First-principles data

According to PBEsol, tetragonal ScAl₄As₅ (No. 82) has a softest optical mode frequency at q = 0 (negative if unstable) of 86.94 cm-1, a direction-averaged optical dielectric constant of 9.854, a static refractive index n(0) averaged over directions of 3.139 and a birefringence Δn (ne − no) of 0.002.
According to PBEsol, orthorhombic Ta₂PtPd (No. 65) has a near-Fermi-level density of states (DOS, window half-width ≈ 0.2 eV) of 0.641 states/eV per atom, an average Fermi velocity of 5.473 10⁵ m/s, a modulus of rigidity (Hill average) of 107.4 GPa, a Hill-averaged Young's modulus of 281.9 GPa, an isotropically averaged Drude plasma energy of 6.264 eV and a (ρλ)_avg over directions of 8.076 10⁻¹⁶ Ω m².
According to PBEsol+DMFT, cubic HfMoZn₄ (No. 216) has a maximum PM-phase persistent d-shell moment of 0.244 μ_B, a highest instantaneous on-site magnetic moment of the d electrons of 1.786 μ_B and a quasi-particle mass in units of the bare band mass of 1.131.
According to PBEsol, MgTaN2 (I41/amd) has a near-Fermi-level density of states (DOS, window half-width ≈ 0.2 eV) of 0.217 states/eV per atom.
At the r2SCAN level, rhombohedral Hg₃CdSSe₃ (No. 160) shows a volume per atom of 22.8 Å³/atom.
According to r2SCAN, orthorhombic K₂PdF₃Br (No. 38) has a ΔEf of -2.15 eV atom⁻¹.
According to vdW-DF-cx, hexagonal Zr₆GaZn (No. 187) has a volume per atom of 20.0 Å³/atom.
According to HSE06+D3(BJ), Ti3S3Se2Te (R3) has a volume per atom of 19.9 Å³/atom.